Relaxed structures from a DFT study of Mo on In's site next to N on O's site in In2O3 (Ia-3); on the In site with 6 O at a mean 2.19 Å

They can include metastable forms, forms that only their symmetry keeps from distorting, and reference structures, such as a clean host or a free molecule. Many lattices were held, and may come from another functional. Learned potentials proposed many of the starting structures, and made any amorphous part.

A supercell with the defect (63 In, 1 Mo, 1 N and 95 O atoms, charge +1, net moment 1 μB), relaxed in HSE06:
160
Lattice="0 -10.157 -10.157 0 -10.157 10.157 -10.157 0 10.157" pbc="T T T"
In -2.191 -10.157 -7.619
O -0.972 -11.574 -6.421
O -1.43 -8.81 -6.047
In -2.54 -12.353 -5.081
In -0.007 -10.154 -5.072
O -1.422 -13.894 -4.104
O -3.703 -8.809 -4.109
O -4.13 -11.572 -3.735
O -1.36 -11.127 -3.656
O -0.966 -6.493 -3.737
In -0.001 -12.697 -2.882
In -2.188 -15.241 -2.537
In -2.899 -10.156 -2.541
In -2.2 -5.086 -2.532
In -5.076 -12.711 -2.207
In 0 -7.618 -2.195
O -6.535 -11.062 -1.497
O -3.73 -14.267 -1.422
O -1.357 -9.19 -1.422
O -0.967 -13.818 -1.339
O -4.125 -8.741 -1.345
O -0.977 -3.663 -1.322
O -1.413 -16.585 -0.971
O -3.717 -11.504 -0.973
O -1.421 -6.427 -0.969
In -5.077 -15.232 0.001
In -2.543 -13.041 -0.002
In -7.637 -12.35 0.012
In -0.002 -10.157 -0.003
In -5.094 -10.141 0
In -2.542 -7.964 0.002
In -0.008 -5.089 0.013
In -2.547 -2.883 0.011
O -3.655 -16.576 0.972
O -1.431 -11.501 0.968
O -6.513 -8.819 0.964
O -3.656 -6.422 0.969
O -1.418 -1.342 0.966
O -0.955 -18.893 1.332
O -4.108 -13.81 1.341
O -6.055 -11.573 1.311
O -0.972 -8.738 1.345
O -4.108 -3.659 1.343
O -1.339 -14.265 1.424
O -8.818 -11.12 1.42
O -3.741 -9.186 1.418
O -6.421 -6.058 1.414
O -1.346 -4.11 1.428
In -5.08 -7.615 2.194
In -0.008 -2.54 2.199
In -2.883 -15.235 2.538
In -7.278 -10.154 2.544
In -2.196 -10.156 2.533
In -2.885 -5.081 2.54
In -5.079 -12.694 2.876
In -10.156 -7.615 2.887
In -0.008 -7.611 2.879
In -5.072 -2.542 2.877
O -4.111 -16.659 3.735
O -1.341 -16.201 3.658
O -6.421 -14.264 3.656
O -9.185 -13.813 3.736
O -0.949 -11.571 3.749
O -3.728 -11.131 3.652
O -8.817 -9.182 3.663
O -6.049 -8.736 3.732
O -4.106 -6.505 3.735
O -1.344 -6.048 3.658
O -6.412 -4.118 3.654
O -3.737 -0.971 3.658
O -3.654 -13.892 4.104
O -6.494 -11.501 4.097
O -1.428 -8.808 4.108
O -8.736 -6.408 4.11
O -3.656 -3.736 4.11
In -2.543 -17.428 5.077
In -5.074 -15.23 5.073
In -0.001 -15.222 5.078
In -7.617 -13.04 5.079
In -2.532 -12.358 5.071
In -5.072 -10.157 5.077
In -0.021 -10.122 5.08
In -7.618 -7.962 5.08
In -2.541 -7.27 5.081
In -5.069 -5.095 5.074
In -0.002 -5.074 5.078
In -7.578 -2.899 5.077
O -8.74 -11.503 6.047
O -6.49 -16.598 6.051
O -1.421 -13.888 6.062
O -3.645 -8.822 6.054
O -6.506 -6.421 6.052
O -6.045 -13.817 6.42
O -4.079 -11.58 6.42
O -9.187 -8.738 6.424
O -0.96 -6.512 6.416
O -6.035 -3.681 6.421
O -3.731 -16.204 6.497
O -8.812 -14.272 6.505
O -1.287 -11.133 6.503
O -6.416 -9.188 6.498
O -3.73 -6.055 6.504
O -8.817 -4.036 6.509
O -6.5 -19.371 6.573
In -5.075 -17.757 7.282
In -0.026 -12.709 7.322
In -5.078 -7.619 7.277
In -7.273 -15.236 7.619
In -7.961 -10.157 7.617
In -2.873 -10.157 7.621
In -7.275 -5.073 7.619
In -10.152 -17.781 7.954
In -5.075 -12.695 7.961
O -8.809 -16.245 8.738
O -3.737 -14.264 8.737
O -6.417 -11.124 8.734
O -1.324 -9.182 8.733
O -8.815 -6.034 8.73
O -6.047 -16.651 8.812
O -9.186 -11.576 8.814
O -4.101 -8.733 8.817
O -6.05 -6.487 8.815
O -9.181 -1.385 8.8
O -8.624 -19.077 9.046
O -6.505 -13.893 9.184
O -3.65 -11.496 9.185
O -8.738 -8.808 9.188
O -6.493 -3.695 9.179
In -7.609 -17.454 10.133
In -10.155 -15.247 10.164
In -5.081 -15.233 10.159
In -7.617 -12.352 10.155
In -5.072 -10.154 10.159
In -2.538 -7.958 10.16
In -7.616 -7.27 10.156
O -8.734 -13.9 11.132
O -6.498 -8.809 11.14
O -8.743 -3.734 11.125
O -9.175 -16.683 11.486
O -6.048 -11.575 11.498
O -9.184 -6.501 11.501
O -8.818 -11.128 11.578
O -3.731 -9.184 11.583
O -6.422 -6.044 11.577
In -10.154 -12.697 12.35
In -5.079 -7.617 12.357
In -7.956 -15.242 12.69
In -7.279 -10.159 12.692
In -7.962 -5.075 12.696
O -8.821 -9.195 13.833
O -9.169 -13.79 13.911
O -6.061 -8.739 13.92
O -6.503 -11.504 14.254
O -8.741 -6.422 14.263
In -5.085 -10.165 15.23
In -7.628 -7.947 15.228
N -8.454 -11.333 16.394
O -9.156 -8.764 16.612
Mo -7.937 -10.24 17.672
In -10.152 -10.155 20.308
